Simulation summary

wurtzite AlN in P63mc, S on N's site next to Sc on Al's site, charge +1, atom: S with 3 Al at 2.20 Å and 1 Sc at 2.42 Å, part of the defect by HSE06 ΔSCF on r2SCAN geometries (remark: such values missed their lab check, which had only other elements) => core-level S 2p binding-energy shift (relative to S on N's site at charge +1) -0.12 eV
CuAu-type InGaAs$_{2}$, defect pair of a zinc-on-gallium substitution and a sulfur-on-arsenic substitution, In and Ga in alternate (001) planes (the real alloy is mostly random), charge 0, atom: S with 1 Ga at 2.45 Å, 1 Zn at 2.58 Å and 2 In at 2.62 Å, part of the defect by r2SCAN ΔSCF (remark: such values missed their lab check, which had only other elements; one k-point can split like atoms by about 0.3 eV) => core-level S 2p binding-energy shift (relative to S on As's site at charge +1) -0.36 eV, initial-state part of the S 2p shift (relative to S on As's site at charge +1) -0.42 eV, final-state (screening) part of the S 2p shift (relative to S on As's site at charge +1) 0.06 eV
zinc-blende GaP in No. 216, defect pair of a sulfur-on-phosphorus substitution and a magnesium-on-gallium substitution, charge 0, atom: S with 3 Ga at 2.41 Å and 1 Mg at 2.47 Å, part of the defect by r2SCAN ΔSCF (remark: such values missed their lab check, which had only other elements; one k-point can split like atoms by about 0.3 eV) => core-level S 2p binding-energy shift (relative to S on P's site at charge +1) -0.46 eV, initial-state part of the S 2p shift (relative to S on P's site at charge +1) -0.63 eV, final-state (screening) part of the S 2p shift (relative to S on P's site at charge +1) 0.17 eV
C in Fd-3m, S on C's site next to a vacancy of C, charge 0, atom: S with 6 C at 1.95 Å, part of the defect by HSE06 ΔSCF on r2SCAN geometries (remark: such values missed their lab check, which had only other elements; one k-point can split like atoms by about 0.3 eV) => core-level S 2p binding-energy shift (relative to S on C's site at charge +2) -3.57 eV
2H-MoS$_{2}$ in No. 194, defect pair of a sulfur monovacancy and a selenium-on-sulfur substitution, 2H polytype, at the measured lattice, charge 0, atom: S with 3 Mo at 2.36 to 2.37 Å, 3.2 Å from the defect by r2SCAN ΔSCF (remark: such values missed their lab check, which had only other elements) => core-level S 2p binding-energy shift (relative to the perfect crystal) -0.07 eV, initial-state part of the S 2p shift (relative to the perfect crystal) -0.12 eV, final-state (screening) part of the S 2p shift (relative to the perfect crystal) 0.05 eV